DFT results

At the r2SCAN+U level, the manganese chromium oxide Mn₂Cr₅O₁₂ (space group Cc, monoclinic) shows an E_compound − E_competing phases of 77 meV per atom.

At the r2SCAN level, tetragonal trirutile CrTa₂O₆ shows a net magnetic moment μ of 0.00 Bohr magnetons per atom.

At the r2SCAN level, the barium copper tantalum oxide Ba₂CuTaO₆ (space group Fm3̄m, cubic) shows a mass per unit volume of 7.79 g/cc, an E_compound − E_competing phases of 36 meV per atom and a cohesive energy per atom of 5.90 eV per atom.

At the r2SCAN+U level, the tungsten oxide W₂O₅ (space group C2/c, monoclinic) shows a cell volume per atom of 11.8 Å^3/atom.